Computed values

Within HSE, Rb$_2$Ga$_2$O(PO$_4$)$_2$ (P-1) is found to have a calculated least direct gap of 6.12 eV and a calculated band gap with spin-orbit coupling of 5.96 eV. Within r²SCAN, ScAu2Sb (P4/mmm) is found to have a states at the Fermi level of 0.41 per eV per atom.